At the HSE06 level, substitutional P on the S site (P(S)) in orthorhombic antimony sulfide (substitutional on Wyckoff letter c (multiplicity 4), antimony coordination number 3, mean neighbour distance 2.72 Å) shows a d_NN(P–S) at q = +5 of 2.11 Å, a distance of the P atom from the lattice site, charge +5 of 2.33 Å, a d_NN(P–Sb) at q = -1 of 2.51 Å and a distance of the P atom from the lattice site, charge -1 of 0.08 Å.